Calculated properties

Task: estimate the N12 result for Sc3RhGaAl2Ge2 (Amm2) (remark: doubtful: it includes the strain energy of another functional's geometry).
Answer: formation energy -0.91 eV per atom

Q: What does DFT-PBEsol give for Ba2CdTeO6 (Fm-3m)?
A: The formation energy is -2.01 eV per atom.